First-principles data

PBEsol gives TeS (space group P63mc) a DOS within ~0.2 eV of E_F of 0.385 states/eV per atom, a Fermi-surface average of v_F of 2.554 10⁵ m/s and a relative total energy (P1 phase taken as zero) of 411.2 meV/atom.
PBEsol gives NbCo3B2 (space group P6/mmm, no. 191) a DOS within ~0.2 eV of E_F of 0.524 states/eV per atom, a G_VRH of 175.5 GPa, an aggregate Young's modulus Y (VRH) of 439.4 GPa, an elastic constant C11 of 514.6 GPa, an elastic constant C12 of 136.5 GPa and an elastic constant C13 of 224.0 GPa.
vdW-DF2 gives HfWTi3C5 (space group R3m) (at 2 GPa) a DOS within ~0.2 eV of E_F of 0.263 states/eV per atom.
rSCAN predicts that Hf3ScBi2 (space group P-4m2, no. 115) has a DOS within ~0.2 eV of E_F of 0.863 states/eV per atom.
rMS-RPBEl gives V2WSi6 (space group C222, no. 21) (+1% uniaxial strain parallel to [001]) a DOS within ~0.2 eV of E_F of 0.472 states/eV per atom.
rSCAN gives WPt5 (space group P4/mmm, no. 123) a DOS within ~0.2 eV of E_F of 1.157 states/eV per atom.
PBEsol predicts that Y2Zn2Cu (space group C2/m, no. 12) has a DOS within ~0.2 eV of E_F of 0.773 states/eV per atom, a G_VRH of 25.13 GPa, an aggregate Young's modulus Y (VRH) of 67.83 GPa, a Voigt-Reuss-Hill Poisson ratio ν_VRH of 0.349, a longitudinal sound speed in the polycrystalline material of 4.182 km s⁻¹ and an aggregate shear-wave velocity V_S of 2.011 km s⁻¹.
PBEsol gives TiSi3NbC5 (space group P3m1, no. 156) a DOS within ~0.2 eV of E_F of 0.321 states/eV per atom.
vdW-DF2 predicts that FeSi-type CrSi ((110) plane strained biaxially by +3%) (remark: doubtful: the average over energy may be far from the value at the Fermi level itself, and can even change the other way) has a DOS within ~0.2 eV of E_F of 1.133 states/eV per atom.
PBEsol predicts that Pt5Sn2 (space group P4/mmm, no. 123) has a DOS within ~0.2 eV of E_F of 0.200 states/eV per atom, a G_VRH of 68.18 GPa, an aggregate Young's modulus Y (VRH) of 183.6 GPa, an elastic constant C11 of 265.0 GPa, an elastic constant C12 of 165.6 GPa and an elastic constant C13 of 168.7 GPa.
WC gives NpAsTe (space group P4/nmm) a DOS within ~0.2 eV of E_F of 2.520 states/eV per atom, a spin polarization near the Fermi level of 92.09 % and a maximum atom-resolved spin moment of 3.454 μB.
HSE06 predicts that ScSi2 (space group Fm-3m, no. 225) has a DOS within ~0.2 eV of E_F of 0.360 states/eV per atom and a Fermi-surface average of v_F of 9.316 10⁵ m/s.
r2SCAN-L gives HfTa (space group Pm-3m, no. 221) a DOS within ~0.2 eV of E_F of 1.915 states/eV per atom and a Fermi-surface average of v_F of 4.086 10⁵ m/s.
r2SCAN predicts that Ru2Co2Cu2AlGa (space group P4mm) has a DOS within ~0.2 eV of E_F of 0.715 states/eV per atom, a spin polarization near the Fermi level of -63.48 % and a maximum atom-resolved spin moment of 1.407 μB.
LDA predicts that CdCu4S5 (space group I-4) (on the lattice of MnCu4S5) has a DOS within ~0.2 eV of E_F of 0.675 states/eV per atom.
r2SCAN gives Ta3Mo4 (space group R3m) a DOS within ~0.2 eV of E_F of 0.502 states/eV per atom.
PBEsol+SOC gives MnPd2PtNi4 (space group P4/mmm, no. 123) a DOS within ~0.2 eV of E_F of 1.441 states/eV per atom, a maximum atom-resolved spin moment of 3.469 μB and a max. abs. orbital moment on a single atom of 0.085 μB.
mBEEF predicts that Sc2AuTl (space group P4/mmm, no. 123) has a DOS within ~0.2 eV of E_F of 0.621 states/eV per atom and a Fermi-surface average of v_F of 4.432 10⁵ m/s.
HSE06 gives LaZnGa3 (space group I-4m2) a DOS within ~0.2 eV of E_F of 0.197 states/eV per atom.
LDA predicts that V3NbAl2N2 (space group P3m1, no. 156) ((11-20) plane strained biaxially by +3%) has a DOS within ~0.2 eV of E_F of 0.648 states/eV per atom.
PBEsol predicts that CoNi2Cu5 (space group C2/m, no. 12) has a DOS within ~0.2 eV of E_F of 0.998 states/eV per atom, a spin polarization near the Fermi level of -63.99 % and a maximum atom-resolved spin moment of 1.611 μB.
PBEsol predicts that LaCoGe6 (space group P4/mmm, no. 123) (remark: doubtful) has a DOS within ~0.2 eV of E_F of 0.605 states/eV per atom.
MS-PBEl gives NiAgAl2 (space group Imm2) a DOS within ~0.2 eV of E_F of 0.392 states/eV per atom and a Fermi-surface average of v_F of 6.861 10⁵ m/s.
r2SCAN predicts that La2Au6Tl (space group P-3m1, no. 164) has a DOS within ~0.2 eV of E_F of 0.435 states/eV per atom, a G_VRH of 18.55 GPa, an aggregate Young's modulus Y (VRH) of 52.02 GPa, an elastic constant C11 of 102.7 GPa, an elastic constant C12 of 70.39 GPa and an elastic constant C13 of 83.33 GPa.